Calculated properties

## NbO2F (Cm)
r²SCAN results
formation energy: -3.05 eV/atom

## PtBaSb (P63/mmc, No. 194)
r²SCAN results
formation energy: -1.09 eV/atom

## GaAgI4 (I-4, No. 82)
r2SCAN+rVV10 results
formation energy: -0.48 eV/atom

## Sn2SrNa (Cmcm, No. 63)
r²SCAN results
formation energy: -0.37 eV/atom

## Hf2Nb3 (I4/mmm)
GGA-PBE results
formation energy: 0.08 eV/atom

## beta-tin(II) diphosphate (P-1, No. 2)
r²SCAN results
formation energy: -2.06 eV/atom

## WLaKH9 (P-6m2, No. 187)
r²SCAN results
formation energy: -0.28 eV/atom

## CuLi2BSb2 (P-4m2, No. 115)
r²SCAN results
formation energy: -0.11 eV/atom